Computed values

1. amorphous InGaZnO_x (In/Ga/Zn molar ratio 1/3/6), hydroxyl's H at interstitial H (charge +1): r²SCAN (remark: such values missed their lab check, which had only other elements; a learned potential made the glass; some sites aren't minima in HSE06; some sites include a lasting rearrangement of the glass) size of the quadrupole coupling C_Q of ²H (mean over 15 sites) 0.230 MHz, size of the quadrupole coupling C_Q of ²H (lowest of 15 sites) 0.138 MHz, size of the quadrupole coupling C_Q of ²H (highest of 15 sites) 0.306 MHz, scatter (1σ) of the size of the quadrupole coupling C_Q of ²H (over 15 sites) 0.059 MHz, size of the quadrupole coupling C_Q of ²H (mean over the 3 sites where its O is bonded to 1 Ga and 1 Zn) 0.257 MHz, size of the quadrupole coupling C_Q of ²H (mean over the 3 sites where its O is bonded to 1 In and 2 Zn) 0.211 MHz
2. amorphous InGaZnO4 (cooled at 3 K/ps), H on metal at an O vacancy holding one H (charge -1; with two electrons trapped on metals): r²SCAN (remark: such values missed their lab check, which had only other elements; a learned potential made the glass; some sites may ionize in a larger cell; some sites include a lasting rearrangement of the glass; most sites are probably less stable than at charge +1) size of the quadrupole coupling C_Q of ²H (mean over the 4 sites where it's bonded to 2 In) 0.055 MHz, size of the quadrupole coupling C_Q of ²H (mean over the 3 sites where it's bonded to 1 In and 1 Zn) 0.056 MHz
3. amorphous InGaZnO_x (In/Ga/Zn molar ratio 2/3/1), H on metal at an O vacancy holding one H (charge -1; with two electrons trapped on metals): HSE06 on r²SCAN geometries (remark: such values missed their lab check, which had only other elements; a learned potential made the glass; most sites may ionize in a larger cell; some sites include a lasting rearrangement of the glass; most sites are probably less stable than at charge +1) size of the quadrupole coupling C_Q of ²H (mean over 6 sites) 0.090 MHz, size of the quadrupole coupling C_Q of ²H (lowest of 6 sites) 0.073 MHz, size of the quadrupole coupling C_Q of ²H (highest of 6 sites) 0.112 MHz, scatter (1σ) of the size of the quadrupole coupling C_Q of ²H (over 6 sites) 0.015 MHz
4. amorphous In-Ga-Zn oxide (In:Ga:Zn = 3:1:2), H on metal at interstitial H (charge -1): LAK on r²SCAN geometries (remark: such values missed their lab check, which had only other elements; a learned potential made the glass; some sites aren't minima in HSE06; some sites include a lasting rearrangement of the glass; most sites probably have a lower form) size of the quadrupole coupling C_Q of ²H (mean over the 8 sites where it's bonded to 1 In and 1 Zn) 0.052 MHz